compound  case  theory  remark  result
gaseous GeCl3(SMe)  name: trichloro(methanethiolato)germane  r2SCAN-D4//ωB97X-D3(BJ)  not checked against measurements  vertical ionisation energy (VIE) 9.60 eV; first adiabatic ionization energy 9.21 eV; vertical electron affinity 0.47 eV; adiabatic electron affinity (AEA) 1.76 eV; anion vertical detachment energy 3.24 eV
gaseous Ta(NH2)2  name: diamidotantalum  PBE0-D3(BJ)//ωB97X-D3(BJ)  not checked against measurements  vertical ionisation energy (VIE) 6.42 eV; vertical electron affinity 0.19 eV; adiabatic electron affinity (AEA) 0.26 eV; anion vertical detachment energy 0.39 eV
gaseous IrH(CO)3  name: tricarbonylhydridoiridium  ωB97M-V//ωB97X-D3(BJ)  not checked against measurements  vertical ionisation energy (VIE) 8.52 eV; first adiabatic ionization energy 8.34 eV; vertical electron affinity 1.14 eV; adiabatic electron affinity (AEA) 1.31 eV; anion vertical detachment energy 1.42 eV
gaseous Cr(acac)  name: (acetylacetonato)chromium  ωB97M-V//ωB97X-D3(BJ)  not checked against measurements  vertical ionisation energy (VIE) 6.10 eV; first adiabatic ionization energy 5.56 eV; vertical electron affinity 0.18 eV; adiabatic electron affinity (AEA) 0.44 eV; anion vertical detachment energy 0.64 eV
gaseous ScCl2(NCO)  name: dichloro(isocyanato)scandium  CCSD(T)//ωB97X-D3(BJ)  not checked against measurements  vertical ionisation energy (VIE) 11.18 eV; first adiabatic ionization energy 10.70 eV; vertical electron affinity 1.53 eV; adiabatic electron affinity (AEA) 1.79 eV; anion vertical detachment energy 2.14 eV
gaseous Bi(OH)2  name: dihydroxobismuth  ωB97M-V//ωB97X-D3(BJ)  not checked against measurements  vertical ionisation energy (VIE) 7.93 eV; first adiabatic ionization energy 7.53 eV; vertical electron affinity 1.09 eV; adiabatic electron affinity (AEA) 1.36 eV; anion vertical detachment energy 1.54 eV
gaseous RuCpMe  name: (cyclopentadienyl)(methyl)ruthenium  r2SCAN-D4//ωB97X-D3(BJ)  not checked against measurements  vertical ionisation energy (VIE) 7.03 eV; first adiabatic ionization energy 6.75 eV
gaseous ZrOI  name: iodooxozirconium  CCSD(T)//ωB97X-D3(BJ)  not checked against measurements  vertical ionisation energy (VIE) 7.01 eV; first adiabatic ionization energy 7.03 eV; adiabatic electron affinity (AEA) 1.77 eV
gaseous TiCl3I  name: trichloroiodotitanium  PBE0-D3(BJ)//ωB97X-D3(BJ)  -  vertical ionisation energy (VIE) 10.01 eV
gaseous NS  name: nitrogen monosulfide  B2GP-PLYP-D3(BJ)//ωB97X-D3(BJ)  not checked against measurements  vertical ionisation energy (VIE) 8.81 eV; first adiabatic ionization energy 8.79 eV; vertical electron affinity 1.02 eV
gaseous RuF2(CO)  name: carbonyldifluororuthenium  B2GP-PLYP-D3(BJ)//ωB97X-D3(BJ)  not checked against measurements  vertical ionisation energy (VIE) 9.90 eV; first adiabatic ionization energy 9.37 eV; vertical electron affinity 2.75 eV; adiabatic electron affinity (AEA) 3.01 eV; anion vertical detachment energy 3.18 eV
gaseous SiF3(OEt)  name: ethoxytrifluorosilane  CCSD(T)//ωB97X-D3(BJ)  not checked against measurements  vertical ionisation energy (VIE) 11.99 eV; first adiabatic ionization energy 11.02 eV